CaMg(CO3)2 (R-3c): theory against experiment

Formation energy. Calculations give -2.32 eV/atom with r²SCAN. Experiment gives -2317 kJ/mol, or -2.4011 eV/atom (formation enthalpy, dolomite, 298 K, cation-disordered).